Simulation summary

α-AlF<sub>3</sub>(01-12) at its sixfold-coordinated site, vacancy left by removing a top Al atom (originally bonded to 6 F) and 3 F, surface unit cell of 1.92 nm² by rev-vdW-DF2//r2SCAN+rVV10 (remark: not checked against measurements) => change in energy once the other metal atoms can change sites -0.43 eV